formula	space group	method	calculated smallest valence-to-conduction band gap at the same k-point [eV]	directional harmonic mean hole mass ⟨1/mh*⟩⁻¹ [mₑ]
TaLiSe3	R3c, no. 161	HSE06	1.531	0.559